Computed values

PBEsol predicts that TiNi3 (I4/mmm) has a density of states within about 0.2 eV of the Fermi level of 0.804 states/eV per atom and a mean Fermi velocity of 2.144 10⁵ m/s. r2SCAN predicts that a neutral Sb-on-Bi antisite in Ca4Bi2Sb (I-42d) (28-atom cell) has a mean outward shift of the defect site's first shell of neighbours of -0.043 Å and a largest shift of a host atom of 0.053 Å. r2SCAN predicts that a (11-20)-oriented surface of rhombohedral Fe3Ni5 (R3m) (4.9 Å slab) has a surface energy of 2.4 J/m2. HSE06 gives monoclinic Cr21NbV2 (C2/m) (remark: doubtful: the reference from which the result counts may be unsound) a formation energy of 0.9 eV/atom. HSE06 gives a (11-20)-oriented surface of hexagonal CaHg2 (P6/mmm) (9.8 Å slab) (remark: doubtful) a density of states within about 0.2 eV of the Fermi level of 0.541 states/eV per atom. LDA gives a (100)-oriented surface of tetragonal BaGa2Pt2 (P4/nmm) (4.4 Å slab) (remark: doubtful) a density of states within about 0.2 eV of the Fermi level of 0.393 states/eV per atom. HSE06 predicts that a (11-20)-oriented surface of rhombohedral KLaS2 (R-3m) (10.6 Å slab) has an ionization potential of 4.9 eV. r2SCAN+D3(BJ) gives a neutral vacancy on the antimony sublattice (site 2 of 3) in trigonal SSb3Te2 (P-3m1) (48-site supercell, all Δμ = 0 relative to the elemental phases) (remark: doubtful) a formation energy of 1.4 eV. r2SCAN gives S substituting for Te (site 1 of 2) in Cd2Zn2SeTe3 (C2) (1 in 12) a substitution energy of -0.4 eV. PET-OMat-S (machine-learned potential) gives tetragonal FeLa2O4 (I4/mmm) an elastic Debye temperature of 365.8 K. r2SCAN predicts that a neutral vacancy on the phosphorus sublattice (site 4 of 6) in monoclinic AlGa7P8 (Pm) (32-site supercell, all Δμ = 0 relative to the elemental phases) has a formation energy of 4.1 eV. r2SCAN gives monoclinic Al5Au3GaLa3 (Cm) a density of 7.426 g/cm³, a mean distance to the nearest neighbour of 2.733 Å, a lattice constant a of 7.505 Å, a lattice constant b of 13.00 Å, a lattice constant c of 6.094 Å and a β of the conventional cell of 114.2 °.